Simulation summary

We ran DFT (r2SCAN) on Va_O-Sc_Hf in HZO [Pc] (on the O sublattice with 2 Hf and 2 Zr neighbours, average bond length 2.19 Å, total magnetization 1 μB for q = 0 and 0 μB for q = -1, in a metastable structure at q = 0) (remark: such barriers missed their lab check, and real ones can be far lower) and found that its classical electron-capture energy barrier from the crossing of the configuration-coordinate curves, initial charge 0 is 0.04 eV and its nonradiative electron capture barrier in the Marcus approximation, charge state 0 before capture is 0.03 eV.